Ge₂SSe, ultrathin sheet, with -1.2% equibiaxial strain applied in the sheet plane by HSEsol → electron affinity χ 3.3 eV